We ran hybrid DFT (HSE06) on H_i^0 in cubic La2ZnGe in Fm-3m (32-atom cell) and found that its electronic DOS in a window of about ±0.4 eV centered on the Fermi energy is 0.493 states/eV per atom.

When Hf_Ti^0 (site 1 of 3) in orthorhombic Ti3Hf2C2N3 in Imm2 (50-atom cell) is calculated with DFT (PBEsol), the electronic DOS in a window of about ±0.4 eV centered on the Fermi energy is 0.328 states/eV per atom.

We ran optB88-vdW on Au_Cu (next to 6 Al and 6 Cu) in trigonal AgCu4Al3 in P3m1 (25% Au) and found that its electronic DOS in a window of about ±0.4 eV centered on the Fermi energy is 0.296 states/eV per atom.

When hexagonal SnCo3Ge2 in P6/mmm is calculated with DFT (LDA), the electronic DOS in a window of about ±0.4 eV centered on the Fermi energy is 0.554 states/eV per atom.